DFT results

- SnNi$_5$Sb (P4/mmm): r2SCAN meta-GGA density of states within about 0.2 eV of the Fermi level 0.522 states/eV per atom
- Hf$_2$YN$_3$ (P-3m1), -2% strain applied along the [0001] axis: DFT (PBEsol) density of states within about 0.2 eV of the Fermi level 0.248 states/eV per atom, energy relative to the unstrained cell 5.739 meV/atom, uniaxial stress, positive in tension -7.543 GPa
- δ-Al$_3$Pd$_2$, -1% biaxial strain parallel to (11-20): DFT (PBEsol) density of states within about 0.2 eV of the Fermi level 0.234 states/eV per atom, energy relative to the unstrained cell 2.685 meV/atom, mean in-plane stress, positive in tension -2.762 GPa
- Zn$_4$PdHf (P6/mmm): OFR2 density of states within about 0.2 eV of the Fermi level 0.285 states/eV per atom